First-principles data

crystal & space group & theory & result \\
\hline
BaCaMg$_4$Bi$_4$ & #164 & DFT-r2SCAN & volumetric mass density 5.73 g cm⁻³; E$_{compound}$ − E$_{competing}$ phases 3 meV atom⁻¹; energy of cohesion 2.76 eV per atom \\
NaNi$_4$O$_5$ & #166 & DFT-r2SCAN & volumetric mass density 6.00 g cm⁻³; E$_{compound}$ − E$_{competing}$ phases 33 meV atom⁻¹; energy of cohesion 4.62 eV per atom; DOS(E$_F$) 0.37 per eV per atom \\
TiTaVO6 & I41md & r2SCAN+U & volumetric mass density 6.37 g cm⁻³; E$_{compound}$ − E$_{competing}$ phases 5 meV atom⁻¹ \\
LiInO2 & Pna21 & DFT-r2SCAN & volumetric mass density 5.01 g cm⁻³; E$_{compound}$ − E$_{competing}$ phases 77 meV atom⁻¹; energy of cohesion 4.29 eV per atom \\